First-principles data

Compound; System; Method; Remark; Result
bare Ge(100), with buckled dimers (p(2×2)); "N atom (in H3N2; bonded to H and N, and to Ge of the surface) of the adsorbed product of the step N2H4 → NHNH2* + H* (N2H4 dissociates at a bond to H), coverage 0.78 per nm²"; r2SCAN ΔSCF on r2SCAN+rVV10 geometries; the product may have lower forms; core-level N 1s binding energy (from the vacuum level of the adsorbate-free surface, calibrated to one measured line) 404.09 eV
clean Cu(111); N atom (bonded to H, C and Si, and to Cu of the surface) of intact adsorbed SiH2(NHtBu)2, coverage = 0.67/nm2; RPBE ΔSCF on r2SCAN+rVV10 geometries; its lab check passed, but had no case like this; core-level N 1s binding energy (from the Fermi level, calibrated to one measured line) 398.56 eV
TiN(111), with a full layer of NH in the places of the next N; "surface N atom (bonded to 3 Ti, and to W of the adsorbate; 0.3 Å above the adsorbate-free surface's top heavy atom) beside the adsorbed product of the step N-H* + WF6 → N-WF5* + HF, coverage 1.08 per nm²"; PBEsol ΔSCF on r2SCAN+rVV10 geometries; "its lab check passed, but had no case like this; an idealized termination; the product may have lower forms"; "core-level N 1s binding energy (from the Fermi level, calibrated to one measured line) 396.93 eV; core-level N 1s binding-energy shift (relative to the substrate's own line) -0.50 eV"
bare Si(100) in the p(2×2) buckled-dimer reconstruction; "N atom (bonded to 2 C and Hf, and to Si of the surface; one of 2 alike) of intact adsorbed Hf(NEtMe)4, coverage = 0.42/nm2"; HSE06 ΔSCF on r2SCAN+rVV10 geometries; its lab check passed, but had no case like this; core-level N 1s binding energy (from the vacuum level of the adsorbate-free surface, calibrated to one measured line) 404.27 eV
amorphous HfO₂ film on amorphous In₂O₃; "added N atom (bonded to 1 In at 2.07 Å and 3 Hf at 2.12 to 2.23 Å; 1.6 Å into the amorphous HfO2 from the interface) at an O vacancy with 2 N in place of 2 O beside it (charge +6; 1.3 Å into the amorphous In2O3 from the interface) in a stack"; r2SCAN ΔSCF on HSE06 geometries; "atoms' shifts narrowly missed their lab check; one small model of the interface; includes a wider rearrangement of the stack; an unsure alignment; atoms move off their sites"; core-level N 1s binding energy (from the valence band maximum of amorphous In2O3, calibrated to one measured line) 394.58 eV
clean (101̄0)-oriented GaN surface; "surface N atom (bonded to 3 Ga, and to Al of the adsorbate; level with the adsorbate-free surface's top heavy atom) beside reacted AlMe2(OiPr) (split into C4H10AlO (on Ga and N) and CH3 (on Ga)), coverage = 1.01/nm2"; HSE06 ΔSCF on r2SCAN+rVV10 geometries; "its lab check passed, but had no case like this; other products may be lower"; "core-level N 1s binding energy (from the vacuum level of the adsorbate-free surface, calibrated to one measured line) 401.52 eV; core-level N 1s binding-energy shift (relative to the substrate's own line) -0.27 eV"
amorphous Al₂O₃ film on amorphous InGaZn₄O₇; "added N atom (bonded to 1 O at 1.54 Å and 3 Al at 1.89 to 1.96 Å; 5.3 Å into the amorphous Al2O3 from the interface) at an O vacancy with added N (charge +1; 5.3 Å into the amorphous Al2O3 from the interface) in a stack"; r2SCAN ΔSCF on HSE06 geometries; "atoms' shifts narrowly missed their lab check; one small model of the interface; a final state kept from drawing electrons into an empty level"; core-level N 1s binding energy (on a scale that puts the mean O 1s line of the amorphous Al2O3 at 531 eV, calibrated to one measured line of each element) 399.07 eV
bare (101̄0) β-Si₃N₄; "surface N atom (bonded to 2 Si, and to Zn of the adsorbate; level with the adsorbate-free surface's top heavy atom; one of 2 alike) beside reacted ZnEt2 (split into C2H5Zn (on N) and C2H5 (on Si)), coverage = 0.76/nm2"; PBEsol ΔSCF on r2SCAN+rVV10 geometries; "its lab check passed, but had no case like this; other products may be lower"; "core-level N 1s binding energy (from the vacuum level of the adsorbate-free surface, calibrated to one measured line) 402.09 eV; core-level N 1s binding-energy shift (relative to the substrate's own line) -1.57 eV"